DFT results

compound & space group & case & functional & cleavage energy [J/m²] \\
\hline
AgNO2 & Imm2 & sheet, 3 layers & LDA & 0.8 \\